Zr(0001) (P6_3/mmc) on a GeS(100) (Pnma) substrate; r2SCAN+rVV10 with HSE06 band edges (remark: this method failed a lab check: a barrier's change between two metals on one substrate); n-SBH 1.24 eV; p-SBH 0.45 eV
ZnCdSe (Zn fraction 0.375)/ZnCdSe (Zn fraction 0.5) heterojunction on InP(110); HSE06+SOC; conduction band lineup (second layer measured from the first layer) 0.050 eV; valence band lineup (first layer measured from the second layer) 0.066 eV; computed energy gap of the first layer 1.631 eV; computed energy gap of the second layer 1.748 eV
YCu5 on GaN(0001); r2SCAN with HSE06 band edges (remark: this method failed its lab check); n-SBH 1.23 eV; p-SBH 1.93 eV
amorphous Be0.5Si0.5O1.09N0.27 on monolayer MoS2; r2SCAN meta-GGA (remark: a learned potential made the glass; this method failed its lab check); density of the insulating layer 2.366 g/cm3; insulator ε_∞ 2.595
InAlAs (In fraction 0.625)/InGaP (In fraction 0.875) heterojunction on InP(001); HSE06+SOC; conduction band lineup (second layer measured from the first layer) -0.039 eV; valence band lineup (first layer measured from the second layer) 0.236 eV; computed energy gap of the first layer 1.149 eV; computed energy gap of the second layer 1.345 eV
Na(110) on SnO2(110) (rutile structure); r2SCAN+rVV10 with HSE06 band edges; n-SBH -0.78 eV
CoAl(110)/ZrO2-terminated BaZrO3(001) stack; r2SCAN+rVV10 (remark: this method failed a lab check: a work of adhesion's change between two substrates); interface separation energy 1.24 J m⁻²; work of adhesion (limited to the metal's work of cohesion) 1.24 J m⁻²; Young contact angle θ_Y 122 deg
crystalline Nb3Os on an a-Al2O3 substrate; r2SCAN meta-GGA (remark: a learned potential made the glass); work function of the metal surface exposed by separating the interface 4.458 eV; unrelaxed work of separation 2.993 J m⁻²
P4/nmm BaHfN2(001) on F-43m ThNiSn(100); r2SCAN+rVV10; work of separation per unit area 1.10 J m⁻²; smallest cross-interface atomic separation 1.80 Å; dipole-induced potential shift at the interface -2.42 eV
β-Al0.5In0.25Ga1.25O3/β-(Al0.25Ga0.75)2O3 heterojunction on β-Al1.5In0.5O3(010); a dielectric-dependent hybrid+SOC (remark: this method failed a lab check: barrier for holes); valence band lineup (first layer measured from the second layer) 0.058 eV
Fd-3m La2Zr2O7(110) on Pm-3m RuAl(110); r2SCAN+rVV10 (remark: this method missed its lab check); out-of-plane static ε_r of the film 28.1
crystalline WAlC2 on an a-Al2O3 substrate; r2SCAN meta-GGA (remark: a learned potential made the glass; this method failed its lab check); EWF 4.142 eV
NbB2(0001) (P6/mmm) on top of SnO(001) (P4/nmm); r2SCAN+rVV10 (remark: this method failed a lab check: work of separation); work of separation per unit area 1.85 J m⁻²
AlN(0001) with an AuGa2 overlayer; r2SCAN with HSE06 band edges (remark: this method failed its lab check); n-SBH 2.32 eV; p-SBH 3.29 eV
crystalline Mo3TaC4 on an a-ZrO2 substrate, with 4.5 interfacial O atoms per nm²; r2SCAN with HSE06 band edges (remark: a learned potential made the glass; doubtful); p-SBH 3.732 eV
ZrIr3(110) (Pm-3m) on top of LiZnP(110) (F-43m); r2SCAN+rVV10 (remark: this method failed a lab check: work of separation); work of separation per unit area 3.35 J m⁻²
Be3W on an a-SiO2 substrate; r2SCAN with HSE06 band edges (remark: a learned potential made the glass; doubtful); p-SBH 5.307 eV
YMg(110) (Pm-3m) on top of BaPdS2(110) (Cmcm); r2SCAN+rVV10 (remark: this method failed a lab check: work of separation); work of separation per unit area 2.69 J m⁻²
Fe(110)/NbC(110) stack; r2SCAN+rVV10; interface separation energy 4.55 J m⁻²; work of adhesion (limited to the metal's work of cohesion) 4.55 J m⁻²; Young contact angle θ_Y 53 deg; vertical distance across the interface 1.63 Å
GaAs/In0.5Ga0.5As0.9375P0.0625 heterojunction on GaAs(001); HSE06+SOC; conduction band lineup (second layer measured from the first layer) -0.319 eV; valence band lineup (first layer measured from the second layer) -0.152 eV; computed energy gap of the first layer 1.304 eV; computed energy gap of the second layer 0.833 eV
P4/nmm NaMgAs(101) on I4/mmm Ba2ZnN2(101); r2SCAN+rVV10; work of separation per unit area 1.05 J m⁻²; smallest cross-interface atomic separation 2.02 Å; dipole-induced potential shift at the interface 2.27 eV
crystalline Nb3MoN4 on amorphous HfO2 with 7 O/nm² between them; r2SCAN with HSE06 band edges (remark: a learned potential made the glass; doubtful); p-SBH 2.554 eV
Sb(0001)/LaAlO3(11−20) stack; r2SCAN+rVV10 with HSE06 band edges; n-SBH 2.00 eV
Fm-3m PrH2(110) on Fd-3m PrPt2(110); r2SCAN+rVV10; work of separation per unit area 2.39 J m⁻²; smallest cross-interface atomic separation 1.71 Å; Φ(film) − Φ(substrate) -1.74 eV